We ran r2SCAN on an O vacancy with 2 La in place of 2 Hf beside it near the interface of amorphous HfO2 on amorphous SiO2 (5.5 Å into the amorphous HfO2 from interface 1) (remark: one site in one model; a lower structure may be missing; includes a wider rearrangement of the stack; not checked against measurements) and found that its passivation reaction energy (negative if exothermic) exchanging atoms with double hcp La and hcp Hf (Fermi level at mid-gap of amorphous HfO2) is 0.63 eV.